Computed values

crystal & space group & functional & calculated least direct gap with spin-orbit coupling [eV] \\
\hline
rhombohedral TiSbP$_{3}$O$_{12}$ & R3c & DFT-r2SCAN & 3.37 \\